Computed values

According to HISS, a nitrogen atom occupying an oxygen lattice site (N_{O}) in InGaZnO4 (P2/m, No. 10) (ordered cation arrangement, O site bonded to 3 In and 1 Zn at 2.12 Å on average, net magnetization 0 μB (q = +5), 1 μB (q = +4)) (remark: it has rearranged away from the named sites; an unsure charge correction; such barriers missed their lab check, and real ones can be far lower) has a Marcus capture barrier (electron capture at charge +5) of 0.43 eV, a classical capture barrier from the configuration-coordinate curves (hole capture at charge +4) of 0.16 eV and a Marcus capture barrier (hole capture at charge +4) of 0.16 eV. At the HISS level, a carbon divacancy (V_{C}–V_{C}) in 4H-SiC (on a hexagonal C lattice site and a quasi-cubic C lattice site, respectively, total spin moment 1 μB in the +3 charge state and 0 μB in the +2 charge state) (remark: the pair isn't bound at some charges; other motions may carry the capture; one vibration describes it poorly; such barriers missed their lab check, and real ones can be far lower) shows a Marcus capture barrier (electron capture at charge +3) of 1.79 eV. According to HISS, interstitial N in monoclinic HfO2 (P21/c) (net spin 1 μB at charge -2 and 0 μB at charge -3) (remark: one charge is never the lowest (negative U); the same atoms are lower as another defect; the carrier changes its orbital on the way; the host also self-traps holes; such barriers missed their lab check, and real ones can be far lower) has a Marcus capture barrier (hole capture at charge -3) of 0.40 eV. At the DD-r2SCAN level, interstitial ruthenium (Ru_{i}) in α-Al2O3 (R-3c, No. 167) (net magnetization 1 μB (q = +3), 0 μB (q = +2), metastable geometry for q = +3) (remark: such barriers missed their lab check, and real ones can be far lower) shows a Marcus capture barrier (hole capture at charge +2) of 0.55 eV. According to r2SCAN meta-GGA, an osmium atom occupying a zirconium lattice site (Os_{Zr}) in m-ZrO2 (net magnetization 0 μB (q = -2), 1 μB (q = -3), metastable geometry for q = -2) (remark: a lower electronic state was found; one charge is never the lowest (negative U); the host also self-traps holes; such barriers missed their lab check, and real ones can be far lower) has a Marcus capture barrier (hole capture at charge -3) of 1.29 eV. According to HISS, iron at a substitutional site (Fe_{Si}) in diamond cubic Si (net magnetization 4 μB (q = 0), 5 μB (q = -1)) (remark: the spin is unsure; such barriers missed their lab check, and real ones can be far lower) has a Marcus capture barrier (electron capture at charge 0) of 2.18 eV and a Marcus capture barrier (hole capture at charge -1) of 0.53 eV. At the DD-r2SCAN level, an osmium atom occupying a silicon lattice site (Os_{Si}) in beta-Si3N4 (net magnetization 2 μB (q = -4), 1 μB (q = -5), metastable geometry for q = -4) (remark: one charge is never the lowest (negative U); an unsure charge correction; such barriers missed their lab check, and real ones can be far lower) shows a Marcus capture barrier (electron capture at charge -4) of 0.65 eV. At the HISS level, an aluminum atom occupying a silicon lattice site (Al_{Si}) in sinoite (Si2N2O) (net magnetization 1 μB (q = 0), 0 μB (q = -1)) (remark: the carrier changes its orbital on the way; such barriers missed their lab check, and real ones can be far lower) shows a Marcus capture barrier (hole capture at charge -1) of 0.00 eV. At the DD-r2SCAN level, a gallium monovacancy (V_{Ga}) in β-Ga2O3 (Ga site with 4 O ligands, mean bond length 1.84 Å, net spin moment 2 μB when the charge is -1 and 1 μB when it is -2, metastable geometry at charge -1) (remark: one charge is never the lowest (negative U); the host also self-traps holes; such barriers missed their lab check, and real ones can be far lower) shows a Marcus capture barrier (hole capture at charge -2) of 0.15 eV. At the r2SCAN meta-GGA level, a scandium atom occupying a silicon lattice site (Sc_{Si}) in α-quartz SiO2 (P3221, No. 154) (net magnetization 2 μB (q = +1), 1 μB (q = 0), metastable geometry for q = +1) (remark: the same atoms are lower as another defect; one charge would lose its carrier to a band; from an extrapolated curve; such barriers missed their lab check, and real ones can be far lower) shows a Marcus capture barrier (hole capture at charge 0) of 0.19 eV. According to r2SCAN meta-GGA, a silver atom occupying a gallium lattice site (Ag_{Ga}) in wurtzite GaN (P63mc, No. 186) (net magnetization 2 μB (q = 0), 1 μB (q = -1)) (remark: such barriers missed their lab check, and real ones can be far lower) has a Marcus capture barrier (electron capture at charge 0) of 0.94 eV and a Marcus capture barrier (hole capture at charge -1) of 0.21 eV. At the DD-r2SCAN level, interstitial hydrogen next to an oxygen monovacancy (H_{i}–V_{O}) in bixbyite In2O3 (net magnetization 1 μB (q = +2), 0 μB (q = +1), metastable geometry for q = +2) (remark: one charge is never the lowest (negative U); the pair isn't bound at some charges; one vibration describes it poorly; from an extrapolated curve; such barriers missed their lab check, and real ones can be far lower) shows a Marcus capture barrier (electron capture at charge +2) of 0.03 eV. At the HSE06 hybrid DFT level, a vacancy (V_{Ge}) in Ge-I (net magnetization 2 μB (q = -2), 1 μB (q = -3)) (remark: the spin is unsure; such barriers missed their lab check, and real ones can be far lower) shows a Marcus capture barrier (electron capture at charge -2) of 0.10 eV and a Marcus capture barrier (hole capture at charge -3) of 1.26 eV. According to r2SCAN meta-GGA, Cd on Si's site in zinc-blende SiGe (F-43m) (an ordered alloy, net spin 2 μB at charge 0 and 1 μB at charge -1) (remark: the spin is unsure; less sure for a partly filled level; the carrier changes its orbital on the way; such barriers missed their lab check, and real ones can be far lower) has a Marcus capture barrier (electron capture at charge 0) of 1.76 eV and a Marcus capture barrier (hole capture at charge -1) of 0.21 eV.